Simulation summary

1. trigonal BaPd2Sb2Zr (11-20) [P-3m1, No. 164], t_film = 9.1 Å: hybrid DFT (HSE06) (remark: doubtful: it includes the strain energy of another functional's geometry) surface energy per unit area 0.8 J m-2
2. cubic GaPdRhZn (110) [F-43m, No. 216], t_film = 12.7 Å: DFT (r2SCAN) surface energy per unit area 1.3 J m-2
3. monoclinic F6LuRb3 (010) [C2/m, No. 12], t_film = 9.9 Å: hybrid DFT (HSE06) surface energy per unit area 0.3 J m-2
4. rhombohedral AuBaMgZn (11-20) [R3m, No. 160], t_film = 9.4 Å: DFT (PBEsol) surface energy per unit area 0.7 J m-2